Simulation summary

Q: What does PBEsol, with HSE06's band energies give for CuPN2 (space group I-42d)?
A: The relative contribution of acoustic modes to the resistivity of holes, to the nearest 5% is 5 %, the hole momentum relaxation time is 18 fs, the c-axis hole mobility (tetragonal, trigonal or hexagonal crystal) is 8 cm2/V·s, the μp along the axis of maximum hole mobility, from full matrix elements is 12 cm2/V·s, the absolute value of the Seebeck coefficient S at p = 10¹⁸ cm⁻³ (p-type, same model) is 690 μV/K and the hole DOS effective mass from the HSE06 band structure is 7.18 m_0.

Q: What does PBEsol, with HSE06's band energies give for Al2TeS2 (space group No. 109)?
A: The relative contribution of acoustic modes to the resistivity of holes, to the nearest 5% is 15 %, the hole momentum relaxation time is 5 fs, the c-axis hole mobility (tetragonal, trigonal or hexagonal crystal) is 1 cm2/V·s, the μp along the axis of maximum hole mobility, from full matrix elements is 4 cm2/V·s, the absolute value of the Seebeck coefficient S at p = 10¹⁸ cm⁻³ (p-type, same model) is 680 μV/K and the hole DOS effective mass from the HSE06 band structure is 8.33 m_0.